First-principles data

With r²SCAN+rVV10, we obtain for the etch reaction ZrF4(s) + 3 C2H6(g) → ZrF(C2H5)3(g) + 3 HF(g) of solid ZrF4 in C2/c an overall reaction energy per atom removed of 10.19 eV.
With HSE06-D3(BJ)//r²SCAN+rVV10, we obtain for the reaction Al* + 3 CH3COOH(g) → Al vacancy holding 3 H + Al(CH3COO)3(g) at a top Al atom (originally bonded to 3 O) on bare amorphous Al2O3 (1.11 nm² cell) (remark: r2SCAN+rVV10 missed its lab check on which materials etch; one patch of a glass that a learned potential made) an overall reaction energy per atom removed of -2.87 eV.
Calculations on the reaction Al* + 3 F* + 2 HCl(g) → Al vacancy + AlFCl2(g) + 2 HF(g) at a top Al atom (originally bonded to 5 F) on amorphous AlF3 (periodic surface cell, 1.39 nm² in area) with RPBE//r²SCAN+rVV10 (remark: r2SCAN+rVV10 missed its lab check on which materials etch; one site of one small amorphous model) yield an overall reaction energy per atom removed of 2.83 eV.
Calculations on the reaction Ga* + 3 CH3COOH(g) → Ga vacancy holding 3 H + Ga(CH3COO)3(g) at a top Ga atom (originally bonded to 3 O) on β-Ga2O3 (010), clean surface (periodic surface cell, 1.37 nm² in area) with ωB97M-V//r²SCAN+rVV10 (remark: r2SCAN+rVV10 missed its lab check on which materials etch; the surface is metastable, as it has a lower form) yield an overall reaction energy per atom removed of -3.51 eV.
With ωB97M-V//r²SCAN+rVV10, we obtain for the reaction Hf* + 4 F* + 4 SiH4(g) → Hf vacancy + HfH4(g) + 4 SiH3F(g) at a top Hf atom (originally bonded to 5 F and 1 O) on non-crystalline HfO2 with 6.7 F atoms per square nanometre (periodic surface cell, 1.19 nm² in area) (remark: r2SCAN+rVV10 missed its lab check on which materials etch; one patch of a glass that a learned potential made; the surface is metastable, as it has a lower form) an overall reaction energy per atom removed of 9.09 eV.
Calculations on the etch reaction YF3(s) + 2 H2(g) → YH2F(g) + 2 HF(g) of solid YF3 in Pnma with HSE06-D3(BJ)//r²SCAN+rVV10 (remark: only r2SCAN+rVV10 has a lab check's verdict) yield an overall reaction energy per atom removed of 9.06 eV.
With ωB97M-V//r²SCAN+rVV10, we obtain for the reaction Hf* + 4 F* + Hhfac(g) → HfF3(hfac)(g) + HF(g) at the added Hf atom (originally bonded to 6 F) on HfF4(100) with an extra HfF4 formula unit (periodic surface cell, 1.52 nm² in area) (remark: r2SCAN+rVV10 missed its lab check on which materials etch) an overall reaction energy per atom removed of 1.99 eV.
With HSE06-D3(BJ)//r²SCAN+rVV10, we obtain for the reaction La* + 3 F* + 2 Hacac(g) → La vacancy + LaF(acac)2(g) + 2 HF(g) at a top La atom (originally bonded to 9 F) on LaF3(0001) (1.33 nm² cell) (remark: r2SCAN+rVV10 missed its lab check on which materials etch) an overall reaction energy per atom removed of 5.13 eV.
Calculations on the reaction Zn* + 2 HCl(g) + NMe3(g) → Zn vacancy holding 2 H + ZnCl2(NMe3)(g) at a top Zn atom (originally bonded to 3 O) on pristine wurtzite ZnO(10-10) (periodic surface cell, 1.34 nm² in area) with r²SCAN+rVV10 (remark: not checked against measurements) yield an overall reaction energy per atom removed of -2.28 eV.
With rev-vdW-DF2//r²SCAN+rVV10, we obtain for the etch reaction HfF4(s) + 4 CH4(g) → Hf(CH3)4(g) + 4 HF(g) of bulk HfF4 in C2/c (remark: only r2SCAN+rVV10 has a lab check's verdict) an overall reaction energy per atom removed of 11.59 eV.
With r²SCAN+rVV10, we obtain for the etch reaction Cu(s) + 2 HCl(g) + 2 N2H4(g) → CuCl2(N2H4)2(g) + H2(g) of bulk Cu in Fm-3m an overall reaction energy per atom removed of -1.20 eV.
With rev-vdW-DF2//r²SCAN+rVV10, we obtain for the reaction Sc* + 3 F* + Sn(acac)2(g) → Sc vacancy + ScF2(acac)(g) + SnF(acac)(g) at a top Sc atom (originally bonded to 6 F) on six-coordinated surface site of ScF3(100) (periodic surface cell, 1.62 nm² in area) (remark: r2SCAN+rVV10 missed its lab check on which materials etch; includes a rearrangement of the surface; the vacancy's form may be peculiar to r2SCAN+rVV10) an overall reaction energy per atom removed of 3.27 eV.
Calculations on the reaction Hf* + 4 F* + 2 HBr(g) → Hf vacancy + HfF2Br2(g) + 2 HF(g) at a top Hf atom (originally bonded to already come out onto the surface, 6.3 Å from its site, and has 6 F) on fluorinated (-111) facet of m-HfO2 carrying 18.3 F per square nanometre (1.31 nm² supercell with the surface rebuilt) with rev-vdW-DF2//r²SCAN+rVV10 (remark: r2SCAN+rVV10 missed its lab check on which materials etch; the surface has many rebuilt forms, and lower ones may exist; the surface is metastable, as it has a lower form) yield an overall reaction energy per atom removed of 2.69 eV.